According to r2SCAN meta-GGA, tetragonal Hf2IrNi2 (P4/mbm) has a states at the Fermi level of 0.86 per eV per atom.
At the r2SCAN meta-GGA level, Ni3IrSi2 (Pmc21) shows a states at the Fermi level of 0.27 per eV per atom.